First-principles data

Calculations on Ca3AuN in Pm-3m (-2.4% uniaxial strain along [001]) with GGA-PBEsol yield a density of states within about 0.2 eV of the Fermi level of 0.500 states/eV per atom, an energy relative to the unstrained cell of 4.623 meV/atom and a uniaxial stress, positive in tension of -2.907 GPa.
Calculations on WC-type hafnium monosulfide with TPSS yield a density of states within about 0.2 eV of the Fermi level of 0.066 states/eV per atom.
Calculations on PdIn in #194 (fixed AuIn cell) with GGA-PBEsol yield a density of states within about 0.2 eV of the Fermi level of 0.380 states/eV per atom and a mean Fermi velocity of 8.404 10⁵ m/s.
With GGA-PBEsol, we obtain for Ge2Si in #225 a density of states within about 0.2 eV of the Fermi level of 0.495 states/eV per atom, a mean Fermi velocity of 11.87 10⁵ m/s, a Drude plasma energy (mean over directions) of 10.34 eV and a resistivity times mean free path, ρλ (mean over directions) of 5.883 10⁻¹⁶ Ω m².
Calculations on Zr2SSe2Te in #8 with GAM yield a density of states within about 0.2 eV of the Fermi level of 0.093 states/eV per atom.
With GGA-PBEsol, we obtain for BaCd2PtSi in #107 a density of states within about 0.2 eV of the Fermi level of 0.454 states/eV per atom, a shear modulus (Hill average) of 27.00 GPa, a Young's modulus (Hill average) of 71.83 GPa, an elastic constant C11 of 109.9 GPa, an elastic constant C12 of 31.02 GPa and an elastic constant C13 of 62.69 GPa.
With r²SCAN, we obtain for Sc3CoNi2 in #123 a density of states within about 0.2 eV of the Fermi level of 0.484 states/eV per atom, a spin polarisation near the Fermi level of 15.69 % and a largest spin moment on one atom of 1.298 μB.
Calculations on Fe5Ni in #123 (-3% uniaxial strain parallel to [001]) with SCAN+rVV10 (remark: not the ground state) yield a density of states within about 0.2 eV of the Fermi level of 0.758 states/eV per atom, a spin polarisation near the Fermi level of -63.84 % and a largest spin moment on one atom of 2.819 μB.
Calculations on Hf4CN3 in #139 with HSE06 yield a density of states within about 0.2 eV of the Fermi level of 0.211 states/eV per atom.
With r²SCAN, we obtain for LaZnAl3 in I-4m2 (on the lattice of LaZnGa3) a density of states within about 0.2 eV of the Fermi level of 0.257 states/eV per atom, a Drude plasma energy (mean over directions) of 3.632 eV, a Drude plasma energy (in the basal plane) of 3.910 eV, a Drude plasma energy (along c) of 3.000 eV, a resistivity times mean free path, ρλ (mean over directions) of 25.34 10⁻¹⁶ Ω m² and a resistivity times mean free path, ρλ (in the basal plane) of 22.88 10⁻¹⁶ Ω m².